Calculated properties

Compound & Symmetry & System & Method & Remark & Result \\
\hline
V$_2$Fe$_5$Pt & C222, orthorhombic & - & DFT-r2SCAN & doubtful: it includes the strain energy of another functional's geometry & formation energy per atom -0.05 eV per atom \\
K$_2$MnCl$_4$Br$_2$ & I4/mmm, tetragonal & - & PBEsol+U+SOC & - & largest atomic spin magnetic moment 3.557 Bohr magnetons; largest magnitude of the atomic orbital moment μ$_L$ 0.003 Bohr magnetons \\
Mo$_3$Co & Pm-3n, cubic & Ru substituting for Co, sublattice concentration 1/8 & PBEsol+DMFT & - & largest long-lived d-shell local moment in the paramagnetic state 0.519 Bohr magnetons; max. d-shell μ$_{inst}$ 1.762 Bohr magnetons \\
K$_4$AuCuAsP & Cm, monoclinic & - & DFT-PBEsol & - & formation energy per atom -0.41 eV per atom \\
K4MgCdSn2 & P-6m2 & (11-20) surface, 7.8 Å film & DFT-r2SCAN & doubtful: the gap is so narrow that the bands may be crossed or inverted & theoretical electronic band gap 0.06 eV \\
NbGaF6 & Fm-3m & - & DFT-PBEsol & - & hole eff. mass (directional harmonic avg.) 0.908 m₀; G$_{VRH}$ 3.68 GPa; VRH Young's modulus 10.33 GPa; elastic stiffness coefficient c$_{11}$ 35.77 GPa; elastic stiffness coefficient c$_{12}$ 8.79 GPa \\
NbRuC & P4/nmm, tetragonal & - & DFT-PBEsol & - & mean atomic volume 12.1 A^3/atom \\
Zr$_2$CrN$_3$(010) slab & Immm, orthorhombic & 4.5 Å thick & DFT-PBEsol & - & E$_{vac}$ − E$_F$ 3.07 eV \\